{"formula": "SnRb2TeO6", "sg": "P-1, No. 2", "xc": "DFT (r2SCAN)", "net moment [μB per atom]": 0.00}
{"formula": "Pt2ScB2C", "sg": "I4/mmm, No. 139", "xc": "DFT (r2SCAN)", "net moment [μB per atom]": 0.00}
{"formula": "AgYTe2", "sg": "Pnma, No. 62", "xc": "DFT (r2SCAN)", "net moment [μB per atom]": 0.00}
{"formula": "PdScGd", "sg": "P-62m, No. 189", "xc": "DFT (r2SCAN)", "net moment [μB per atom]": 2.70}
{"formula": "Al2Ni3Si", "sg": "Cmcm, No. 63", "xc": "DFT (r2SCAN)", "net moment [μB per atom]": 0.00}
{"formula": "PbCs2F6", "sg": "P-3m1, No. 164", "xc": "DFT (r2SCAN)", "net moment [μB per atom]": 0.00}
{"formula": "NaAlGe2O6", "sg": "P1", "xc": "DFT (r2SCAN)", "net moment [μB per atom]": 0.00}
{"formula": "RhMnAs", "sg": "P-62m, No. 189", "xc": "DFT (r2SCAN)", "net moment [μB per atom]": 0.00}
{"formula": "SnLuSbO6", "sg": "Pna21, No. 33", "xc": "DFT (r2SCAN)", "net moment [μB per atom]": 0.00}
{"formula": "CsCl-type AlRh", "xc": "DFT-PBEsol", "net moment [μB per atom]": 0.00}
{"formula": "CoNiGe2", "sg": "Pmn21", "xc": "DFT (r2SCAN)", "remark": "the magnetic order is undecided", "net moment [μB per atom]": 0.00}
{"formula": "HfSrS2", "sg": "P63/mmc, No. 194", "xc": "DFT (r2SCAN)", "net moment [μB per atom]": 0.00}